Calculated properties

ramsdellite MnO2; r2SCAN + SOC; orbital magnetic moment of manganese with spins along c: -0.014 Bohr magnetons; Mn orbital moment for magnetization along the b axis: -0.012 Bohr magnetons
SnCrAuSe3 (Cmcm, orthorhombic); r2SCAN + SOC; orbital magnetic moment of chromium with spins along c: 0.004 Bohr magnetons
Zr2MnNa2S6 (C2/m, monoclinic); r2SCAN + SOC; orbital moment μ_L of Mn for spins parallel to [0.57 1 0.04]: 0.004 Bohr magnetons; orbital moment μ_L of Mn for spins parallel to [1 −0.15 0.60]: 0.005 Bohr magnetons
IrInScO6 (P-31c, trigonal); r2SCAN + SOC; orbital moment μ_L of Ir for spins parallel to [0.19 0 1]: -0.021 Bohr magnetons; orbital moment μ_L of O for spins parallel to [0.19 0 1]: 0.009 Bohr magnetons; orbital moment μ_L of Ir with magnetisation parallel to [120]: -0.020 Bohr magnetons; orbital moment μ_L of O with magnetisation parallel to [120]: 0.011 Bohr magnetons
TiCr2Na2S6 (C2/m, monoclinic); r2SCAN + SOC; orbital moment μ_L of Cr for spins parallel to [1 0 0.27]: -0.016 Bohr magnetons; orbital moment μ_L of Cr for spins parallel to [−0.03 0 1]: -0.015 Bohr magnetons
RbMgCrCl6 (P312); r2SCAN + SOC; orbital magnetic moment of chromium with spins along c: -0.016 Bohr magnetons; orbital moment μ_L of Cr with magnetisation parallel to [1 −1 0]: -0.017 Bohr magnetons
Co9Sc2Ca (R-3m, rhombohedral); r2SCAN + SOC; orbital magnetic moment of calcium with spins along c: -0.007 Bohr magnetons; orbital magnetic moment of scandium with spins along c: -0.021 Bohr magnetons; orbital contribution to the Sc magnetic moment with spins oriented along the a axis: -0.013 Bohr magnetons
TiTa4Fe5 (P4/mmm); r2SCAN + SOC; orbital moment μ_L of Ti with magnetisation parallel to [110]: -0.025 Bohr magnetons
Fe2MnAl (Immm); r2SCAN + SOC; Fe orbital moment for magnetization along the b axis: 0.049 Bohr magnetons; Mn orbital moment for magnetization along the b axis: 0.018 Bohr magnetons; orbital contribution to the Fe magnetic moment with spins oriented along the a axis: 0.050 Bohr magnetons; orbital contribution to the Mn magnetic moment with spins oriented along the a axis: 0.015 Bohr magnetons
CrNi4 (I4/m); r2SCAN + SOC; orbital magnetic moment of chromium with spins along c: 0.006 Bohr magnetons; orbital magnetic moment of nickel with spins along c: 0.002 Bohr magnetons; orbital contribution to the Cr magnetic moment with spins oriented along the a axis: 0.011 Bohr magnetons; orbital contribution to the Ni magnetic moment with spins oriented along the a axis: -0.008 Bohr magnetons
ScFeNiSi2 (I-4m2); r2SCAN + SOC; orbital magnetic moment of iron with spins along c: 0.028 Bohr magnetons; orbital moment μ_L of Fe with magnetisation parallel to [110]: 0.040 Bohr magnetons
Al4CrLa (Pmma, orthorhombic); r2SCAN + SOC; La orbital moment for magnetization along the b axis: -0.006 Bohr magnetons; Cr orbital moment for magnetization along the b axis: -0.015 Bohr magnetons; orbital contribution to the La magnetic moment with spins oriented along the a axis: -0.002 Bohr magnetons; orbital contribution to the Cr magnetic moment with spins oriented along the a axis: -0.012 Bohr magnetons